Computed values

| formula | space group | theory | remark | mixing enthalpy with respect to Fd-3m ZnAl2O4 and Fd-3m MgAl2O4 [meV atom⁻¹] |
|---|---|---|---|---|
| MgZnAl4O8 (magnesium zinc aluminum oxide) | F-43m | LDA | doubtful: it includes the strain energy of another functional's geometry | -1.869 |